Computed values

According to DFT-r2SCAN, BeB2O4 (space group #148) has a high-frequency dielectric constant ε∞ (r2SCAN) of 2.91.
According to DFT-r2SCAN, CaAl2TiN4(10-11) surface (space group #166) has a specific surface energy of 1.37 J/m².
According to DFT-r2SCAN, ScV2MoC3H (space group #12) has a magnetic moment per atom of 0.00 μB per atom.
According to DFT-r2SCAN, ZrB2 (space group #65) has a calculated energy band gap of 0.00 eV.
At the DFT-r2SCAN level, LiAsP2O7 (space group #5) shows a magnetic moment per atom of 0.00 μB per atom.
According to perturbation theory (r2SCAN), InGeSe (space group #166) has an ε∞ (AMSET input) of 9.5.
According to DFT-HSE06, Be5Si2N6 (space group #8) (spin-restricted) has a calculated min. direct gap of 4.51 eV and a ρ of 3.07 g/cm3.
According to the Boltzmann equation for a metal (on r2SCAN's electron-phonon coupling, with PBEsol's spin-orbit correction), Au3In2Ga (space group Cmcm) has an electron λ_mfp (300 K, r2SCAN, any SOC correction applied) of 7.4 nm, a resistivity due to phonon scattering at 300 K, calculated with the r2SCAN functional and any correction for spin-orbit interaction of 17.86 μΩ·cm, an electrical resistivity of a square nanowire 8 nm wide at 300 K (r2SCAN, with any SOC correction) of 31.3 μΩ·cm, a Drude momentum relaxation time of electrons at 300 K in r2SCAN, with any spin-orbit coupling correction included of 6.2 fs, a maximum-to-minimum directional resistivity ratio of 1.16 and a phonon-limited resistivity along the most conductive direction at 300 K of 16.30 μΩ·cm.